- F interstitial defect in amorphous InGaZnO4, site where it relaxes to a fluoride ion in charge state -1, F coordinated to two In atoms at 2.12 and 2.12 Å, E_F at the CBM, relative to ½F2: DD-PBE0 (remark: a learned potential made the glass; not checked against measurements; one site in one model) defect formation energy, q = -1 -3.97 eV
- amorphous gallium-zinc oxide (1:1 Ga:Zn), H atom (neighbours Zn at 1.58 Å (which has 3 O); nearest O at 2.48 and 2.55 Å) at interstitial H (charge -1; as H on metal; nearest metals Zn at 1.6 Å, Ga at 2.2 Å, Ga at 2.4 Å, Ga at 2.9 Å and Ga at 3.0 Å): HSE06 on r2SCAN geometries (remark: such values missed their lab check, which had only other elements; a learned potential made the glass; usually not the lowest form at this charge) nuclear quadrupole coupling constant C_Q of ²H 0.067 MHz, electric field gradient asymmetry parameter 0.24
- (001)-oriented polar orthorhombic Hf0.5Zr0.5O2 (space group Pca2_1) between short-circuited (110)-oriented tungsten electrodes, t = 8 cation layers, cation-ordered, W (bcc) strained to lattice-match the film, abrupt monodomain model, P = 0 for cubic fluorite, 1/2 excess N per outermost cation site at the upper interface: RPBE on r2SCAN+rVV10 geometries (remark: not checked against measurements) Δ[(φ_n,top + φ_n,bottom)/2] between polarization states (up − down) -0.12 eV, energy per unit area for upward polarization relative to downward 0.04 J/m2
- monoclinic (P21/c) HfO2 with La on 6.25% of the cation sites, compensating vacancies on 1.56% of the O sites and uncompensated vacancies on 1.56% of the O sites, stress-free, one quasi-random Hf30La2O62 cell: r2SCAN+rVV10 crystal density 9.916 g/cc, effective polar phonon wavenumber 331 cm⁻¹
- CaBe2Ge2-type YIr2Si2, r2SCAN-relaxed structure: r2SCAN with spin–orbit coupling + Boltzmann transport with a constant mean free path (remark: the same calculation in r2SCAN missed its lab check; so anisotropic that a polycrystal's value can lie far from the mean) ordinary Hall coefficient for B ∥ a and ω_cτ ≪ 1 at 295 K (R_H < 0 for electrons) 0.727 ×10⁻¹⁰ m³/C, initial slope dρ_H/dB of the ordinary Hall resistivity at 295 K for B ∥ c (negative if electron-like) -0.307 ×10⁻¹⁰ m³/C, ordinary Hall coefficient R_0 in the weak-field limit at 295 K, averaged over directions (negative for electron-like carriers) 0.382 ×10⁻¹⁰ m³/C
- gas-phase ion-pair formation e⁻ + PdMe → Pd⁺ + CH3⁻ + e⁻: B2GP-PLYP-D3(BJ)//ωB97X-D3(BJ) (remark: not checked against measurements) thermochemical threshold at 0 K 10.15 eV
- amorphous SiO2 with 4.1 F atoms/nm², Cl atom (in CH3AlCl; bonded to Al) of reacted AlMe2Cl (split into CH3AlCl (on O) and CH3 (on Si)), surface concentration Γ = 0.69 nm⁻²: r2SCAN ΔSCF on r2SCAN+rVV10 geometries (remark: its lab check passed, but had no case like this; one small patch, and a learned potential made the glass; the surface is metastable, as it has a lower form; other products may be lower) Cl 2p3/2 XPS binding energy referred to the vacuum level of the surface before adsorption and calibrated to a single measured peak 204.87 eV
- Si dangling bond (backed by two Ge and one Si) with Al in place of the Si near the interface of HfO2/SiO2 on Si0.75Ge0.25(001) strained to Si, 0.6 Å inside Si0.75Ge0.25 from its lower (001) interface with SiO2 (interface 4): HSE06 (remark: one site in one model) net spin magnetic moment in charge state 0 0.00 Bohr magnetons, shortest bond length of the Al atom, to Ge, charge state 0 2.39 Å, q_IAO(Al), charge state 0 0.28 e